Calculated properties

SrCa2PSb (space group P4mm, tetragonal); GGA-PBEsol; bulk modulus B0 30 GPa
V9Cu (space group Cmmm, orthorhombic); GGA-PBEsol; bulk modulus B0 192 GPa
MgAg2SnSe4 (space group I-42m); MACE-MPA-0 (machine-learned potential); bulk modulus B0 40 GPa
Ta3TiCu3 (space group P-6m2, hexagonal); EAM (force field); bulk modulus B0 127 GPa
MnFeB8 (space group P2/m); r²SCAN; bulk modulus B0 283 GPa
CrRu5 (space group Cm); PET-OMat-S (machine-learned potential); bulk modulus B0 277 GPa
Ru2Ir3Co2 (space group C2/m); GGA-PBEsol; bulk modulus B0 310 GPa
ordered In0.8Al0.2P (space group I-4m2, tetragonal); GGA-PBEsol; bulk modulus B0 71 GPa
CuSnBi (space group F-43m, cubic); GGA-PBEsol; bulk modulus B0 70 GPa
Ga2SiTe (space group I-42d, tetragonal); r²SCAN; bulk modulus B0 57 GPa
ordered MoS0.5Se0.5Te (space group Cm, monoclinic); rVV10; bulk modulus B0 46 GPa
Fe3Co3Pt2 (space group Fmmm); HSE (remark: doubtful: it relaxed to a cell whose proportions differ from the given one's by over 8%); bulk modulus B0 166 GPa